First-principles data

Within rev-vdW-DF2, FeTaTe₃ (P2₁/m) (FM ordering) is found to have an a-axis length of 7.489 Å, a unit-cell parameter b of 3.556 Å, a unit-cell edge length c of 10.03 Å, a ρ_calc of 8.196 g/cm³, an average nearest-neighbour interatomic distance of 2.668 Å and a β (conventional cell) of 110.0 °. cubic perovskite BaNpO₃ was studied in GGA-PBEsol, where its a-axis length equals 4.366 Å, its ρ_calc equals 8.427 g/cm³ and its average nearest-neighbour interatomic distance equals 2.364 Å. When it is measured, a = 4.357 Å (cubic perovskite).